BaSrTiZrO6 in F-43m, -0.8% biaxial strain in the (001) plane | PBEsol | energy relative to the unstrained cell 2.085 meV/atom | mean in-plane stress, positive in tension -3.099 GPa